Task: estimate the r²SCAN+rVV10 result for a free-standing (211) film of 5 cation layers cut from antipolar orthorhombic (Pbca) HfO2 (indexed on a 10.0 × 5.2 × 5.0 Å cell, at -1.5% biaxial strain, bare) (remark: not checked against measurements).
Answer: average bond length in cation layer 1 from the surface (averaged over both surfaces) 2.101 angstrom, average bond length in cation layer 2 from the surface (averaged over both surfaces) 2.120 angstrom and average bond length in cation layer 3 from the surface (averaged over both surfaces) 2.120 angstrom